Calculated properties

1. ZnPtNbLi (F$\bar{4}$3m): N12 (remark: doubtful) mean electronic relative permittivity 28.35, long-wavelength refractive index (mean over directions) 5.325